{"formula": "monoclinic KNaYScS4", "sg": "P2/m", "xc": "DFT-PBEsol", "hole effective mass (harmonic mean over directions) [m_e]": 0.499, "G_VRH [GPa]": 30.94, "E_Hill [GPa]": 77.02, "Poisson's ratio (Voigt–Reuss–Hill average)": 0.245, "polycrystalline longitudinal sound velocity [km/s]": 5.550}
{"formula": "CdZnHg2SeTe3", "sg": "Cm", "xc": "DFT-HSE06", "remark": "doubtful: it includes the strain energy of another functional's geometry", "mixing energy relative to CdHg3SeTe3 and CdZn3SeTe3 in the R3m structure [meV/atom]": 2.667}
{"formula": "tetragonal Mo-Cr compound MoCr7", "sg": "I4/mmm", "case": "+1% (001) biaxial strain", "xc": "DFT-r2SCAN", "density of states N(E) averaged over approximately EF ± 0.2 eV [states/eV per atom]": 0.623, "strain energy per atom [meV/atom]": 4.197, "half-trace of the in-plane stress tensor (compression negative) [GPa]": 5.552}
{"formula": "LiAg4Cl5", "sg": "I4/m", "xc": "SevenNet-l3i5 (machine-learned potential)", "elastic constant C44 [GPa]": 8.19, "Poisson's ratio (Voigt–Reuss–Hill average)": 0.408, "polycrystalline longitudinal sound velocity [km/s]": 3.164, "polycrystalline transverse sound velocity [km/s]": 1.250, "ΘD (elastic) [K]": 151.9}
{"formula": "orthorhombic CdBe2S2Se", "sg": "Imm2", "xc": "DFT-PBEsol", "total (electronic + ionic) dielectric constant": 9.2}
{"formula": "hexagonal Mn3Ge", "xc": "PBEsol+SOC", "magnetization M [Bohr magnetons per atom]": 2.24, "measured": "Mn3Ge (D0_22, I4/mmm): saturation moment per atom 0.23 μB (298 K, composition Mn3.4Ge)"}
{"formula": "Ta5Nb3AlGaGe2", "sg": "P1", "xc": "PET-MAD-S 1.6 (machine-learned potential)", "volume per atom [A^3/atom]": 16.8}
{"formula": "tetragonal ordered BaCa2PSb0.5As0.5", "sg": "I4mm", "xc": "DFT-PBEsol", "average electron effective mass [m_e]": 0.51}